With LC-ωPBE, we obtain for a Si_3≡C• defect near the interface of SiO2 on the polar faces of 4H-SiC (0.8 Å into the 4H-SiC from interface 2, the C face, (000-1), of 4H-SiC against SiO2, total charge 0, reaction: C• + H2 → C-H + H) (remark: one path at one site in one model; the same calculation in HSE06 missed its lab check) an energy of the initial state relative to the neutral dangling bond alone and H2 in the gas of 0.44 eV, an energy of the transition state relative to the neutral dangling bond alone and H2 in the gas of 0.64 eV and a reaction energy from separated reactants to separated products of -0.02 eV. Calculations on a Si dangling bond (backed by two Si and one O) near the interface of HfO2/SiO2 on Si(001) (0.6 Å into the Si from interface 1, the upper (001) face of Si against SiO2, total charge 0, reaction: Si• + H2 → Si-H + H) with RPBE (remark: one path at one site in one model; the released atom ends up bonded, not free; the same calculation in HSE06 missed its lab check) yield an energy of the initial state relative to the neutral dangling bond alone and H2 in the gas of 0.00 eV, an energy of the transition state relative to the neutral dangling bond alone and H2 in the gas of 1.18 eV, an energy of the final state relative to the neutral dangling bond alone and H2 in the gas of 0.60 eV and a reaction energy from separated reactants to separated products of 1.26 eV. Calculations on a dangling bond on an N atom bonded to two Si, near Si3N4/polar-Al0.25Ga0.75N interfaces (2.4 Å into the amorphous Si3N4 from interface 2, the N face, (000-1), of Al0.25Ga0.75N against Si3N4, total charge 0, reaction: N• + H2 → N-H + H) with LC-ωPBE (remark: one path at one site in one model; the released atom ends up bonded, not free; not checked against measurements) yield an energy of the initial state relative to the neutral dangling bond alone and H2 in the gas of 0.35 eV, an energy of the transition state relative to the neutral dangling bond alone and H2 in the gas of 1.38 eV and a reaction energy from separated reactants to separated products of 0.16 eV. Calculations on a Ge dangling bond (backed by three O) near the interface of GeO2 on Ge(001) (3.7 Å into the amorphous GeO2 from interface 2, total charge 0, reaction: Ge• + H2 → Ge-H + H) with LC-ωPBE (remark: one path at one site in one model; not checked against measurements) yield an energy of the initial state relative to the neutral dangling bond alone and H2 in the gas of 0.00 eV, an energy of the transition state relative to the neutral dangling bond alone and H2 in the gas of 1.12 eV, an energy of the final state relative to the neutral dangling bond alone and H2 in the gas of 0.86 eV and a reaction energy from separated reactants to separated products of 0.84 eV.